First-principles data

compound & case & theory & Hirshfeld charge on the Ti atom [e] & Hirshfeld charge on each methyl ligand [e] & Hirshfeld spin population on the Ti atom & Hirshfeld spin population on each methyl ligand \\
\hline
gaseous TiMe2 & name: dimethyltitanium & ωB97X-D3(BJ) & 0.48 & -0.24 & 1.97 & 0.02 \\